According to r2SCAN+rVV10, CdCu2GeTe3Se in Cm, #8 has an rms displacement of Cu along the a axis at 298 K of 0.132 Å, a b-axis RMS displacement of Cu at 298 K of 0.134 Å, an rms displacement of Cu along c at 298 K of 0.138 Å, an rms displacement of Cd along the a axis at 298 K of 0.134 Å, a b-axis RMS displacement of Cd at 298 K of 0.132 Å and an rms displacement of Cd along c at 298 K of 0.138 Å.